r2SCAN+rVV10 gives the lanthanum telluride La2Te in I4/mmm, tetragonal a real part of the dielectric constant at a wavelength of 633 nm of -6.5 and an optical dielectric constant (imaginary part, 633 nm) of 12.